ωB97M-V//r²SCAN+rVV10 run on WCl5 adsorbed on aminated monoclinic HfO2(001), with 3.8 bridging NH2 and 3.8 bridging OH per nm², coverage 0.95 per nm², intact (remark: not checked against measurements; partly dissociated, with a bond stretched by over 18%; the surface is metastable, as it has a lower form) finished: adsorption energy, negative when adsorption is favourable = -2.31 eV